formula & symmetry & system & theory & remark & result \\
\hline
Au6CuSn12 & R-3 & (10-11) surface, 7.7 Å film & GGA-PBEsol & - & DOS near E$_{F}$ (about ±0.2 eV) 0.411 states/eV per atom \\
AgCu$_{2}$Al$_{4}$ & R$\bar{3}$m & - & GGA-PBEsol & - & compression modulus 106 GPa \\
ScPdNi$_{4}$ & F$\bar{4}$3m & - & GGA-PBEsol & - & mean atomic volume 12.4 Å³ per atom \\
Hf$_{2}$PdNi$_{3}$Al$_{2}$ & P$\bar{4}$m2 & - & r2SCAN meta-GGA & - & cell parameter a 4.325 Å; c-axis length 6.182 Å \\
GeSi$_{8}$C & Imm2 & phosphorus on the silicon site (site 5 of 8), 1 in 40 & r2SCAN meta-GGA & - & energy of substitution -0.03 eV \\
Ni$_{2}$CuIn$_{2}$ & P$\bar{3}$m1 & (10$\bar{1}$0)-oriented surface, 14.3 Å film & HSE06 hybrid DFT & doubtful: it includes the strain energy of another functional's geometry & specific surface energy 1.47 J/m^2 \\
CrPt$_{5}$ & P4/mmm & (110)-oriented surface, 3.8 Å film & PBEsol+DMFT & - & maximum dynamically screened moment of a d shell in the paramagnetic state 2.093 μ_B; largest instantaneous d-shell moment m$_{inst}$ 2.828 μ_B; quasiparticle mass enhancement factor m*/m$_{b}$ 1.749 \\
LaZnGa$_{3}$ & P2$_{1}$/m & (001)-oriented surface, 17.1 Å film & HSE06 hybrid DFT & - & calculated E$_{gap}$ 0.00 eV \\
In$_{2}$Ga$_{5}$P$_{2}$As$_{5}$ & Imm2 & neutral phosphorus-on-arsenic antisite (site 4 of 5), 28-atom cell & r2SCAN meta-GGA & - & average outward breathing displacement of the defect's nearest neighbours -0.059 Å; displacement d$_{max}$ of the most displaced host atom 0.062 Å \\
Ca$_{4}$Mg$_{2}$As$_{2}$BiSb & Cm & - & HSE06 hybrid DFT & - & average distance between Sb and its 8 nearest neighbours 3.172 Å; average distance between Bi and its 8 nearest neighbours 3.203 Å \\
Rb2CuAuCl6 & I4/mmm & - & GGA-PBEsol & without LO-TO splitting & highest optical phonon frequency at Γ 364 cm^-1 \\
La$_{5}$IrGa$_{2}$ & Pbam & (010)-oriented surface, 12.1 Å film & r²SCAN+SOC & - & calculated E$_{gap}$ 0.00 eV \\
Ru3PdAl4 & Pmmm & neutral Pd-on-Al antisite (next to 6 Al, 2 Pd and 6 Ru), 32-atom cell & HSE06 hybrid DFT & - & DOS near E$_{F}$ (about ±0.4 eV) 0.286 states/eV per atom \\
Al$_{2}$AsSb & P3m1 & (11$\bar{2}$0)-oriented surface, 10.4 Å film & r2SCAN meta-GGA & - & valence band maximum below the vacuum level 5.23 eV \\
SrMg2Au4Al & R-3m & (10-10) surface, 5.2 Å film & GGA-PBEsol & - & work function φ 3.71 eV \\
RbAgO2 & Pmmm & N substituting for O, 1 in 16 & HSE06 hybrid DFT & - & energy of substitution 3.70 eV \\
Hg$_{2}$Zn$_{3}$S$_{3}$Se$_{2}$ & R3m & neutral selenium-on-sulfur antisite (site 1 of 3), 40-atom cell, from the pure elements & SevenNet-0 (machine-learned potential) & - & energy of formation -0.01 eV \\
TiMo$_{8}$ & I4/mmm & - & rev-vdW-DF2 & doubtful: it includes the strain energy of another functional's geometry & ΔE$_{f}$ -0.09 eV atom⁻¹ \\
Hf3ZrN2 & P-3m1 & neutral N interstitial, 36-atom cell, from the pure elements & HSE06 hybrid DFT & doubtful: it includes the strain energy of another functional's geometry & energy of formation -3.39 eV \\
SrSn$_{2}$As$_{2}$ & R$\bar{3}$m & (11$\bar{2}$0)-oriented surface, 6.3 Å film & r2SCAN meta-GGA & - & CBM depth below vacuum 3.13 eV \\
InGaS$_{3}$ & P6$_{1}$ & chlorine on the sulfur site (site 2 of 3), 1 in 18 & HSE06 hybrid DFT & - & energy of substitution 0.61 eV \\
Mg2Zn4SeS4Te & Cm & - & r2SCAN meta-GGA & - & ΔE$_{f}$ -1.06 eV atom⁻¹ \\
Pt7SbS8 & C2 & close pair & r2SCAN meta-GGA & - & cell parameter a 13.51 Å; lattice parameter b 13.05 Å; c-axis length 9.433 Å; minimum distance between the two antimony atoms 3.151 Å \\
RbCaH$_{2}$F & P4/mmm & magnesium on the calcium site, 1 in 6 & HSE06 hybrid DFT & - & calculated maximum gap around the Fermi energy 4.077 eV; calculated energy separation between the highest filled and lowest empty states 4.077 eV \\
Cs$_{2}$Pb$_{2}$STe$_{2}$ & C2/m & (010)-oriented surface, 13.1 Å film & HSE06 hybrid DFT & - & valence band maximum below the vacuum level 3.44 eV \\
Ti$_{6}$O & P$\bar{3}$1c & carbon on the oxygen site, 1 in 6 & MACE-MPA-0 (machine-learned potential) & - & energy of substitution 4.30 eV \\
C40 chromium disilicide & P6$_{2}$22 & yttrium on the chromium site, 1 in 9 & mBJ & doubtful: the moment doesn't fit the electron count, so bands are partly filled on this k-mesh & total spin magnetic moment of the cell 0.898 μ_B; largest local spin magnetic moment μ$_{spin}$ 0.172 μ_B \\
As$_{14}$Au$_{2}$Te$_{19}$ & P1 & close pair & optB88-vdW & doubtful: it includes the strain energy of another functional's geometry & pair binding energy (negative = bound) -0.283 eV \\
V$_{2}$CuAl & P4/mmm & nickel on the copper site, 1 in 8 & GGA-PBEsol & - & energy of substitution -0.45 eV \\
PtIBrCl & C2 & - & GGA-PBEsol & - & mean atomic volume 27.8 Å³ per atom \\
tetragonal yttrium disilicide & - & - & HSE06 hybrid DFT & - & DOS near E$_{F}$ (about ±0.4 eV) 0.355 states/eV per atom \\
Si$_{6}$C$_{5}$Ge & C222 & neutral carbon vacancy defect (site 2 of 3), 72-atom cell, from the pure elements & DFT-LDA & doubtful: it includes the strain energy of another functional's geometry & energy of formation 2.45 eV \\